First-principles data

compound, case, functional, remark, initial-state O 1s binding-energy shift caused by the defect (one atom 2.5 Å from the defect's centre) [eV], initial-state O 1s binding-energy shift caused by the defect (one atom 2.6 Å from the defect's centre) [eV], initial-state O 1s binding-energy shift caused by the defect (one atom 2.9 Å from the defect's centre) [eV], initial-state O 1s binding-energy shift caused by the defect (one atom 3.0 Å from the defect's centre) [eV], initial-state O 1s binding-energy shift caused by the defect (one atom 3.1 Å from the defect's centre) [eV], initial-state O 1s binding-energy shift caused by the defect (one atom 3.2 Å from the defect's centre) [eV]
Ge(001)–GeO2 interface, "interstitial H (charge -1; 3.9 Å into the amorphous GeO2 from the interface; nearest its centre are H at 0.0 Å, H at 0.7 Å and O at 2.5 Å) in a stack", PBEsol on HSE06 geometries, atoms' shifts narrowly missed their lab check; one small model of the interface; a bond of the stack has broken, -0.02, -0.14, -0.14, -0.07, -0.30, -0.14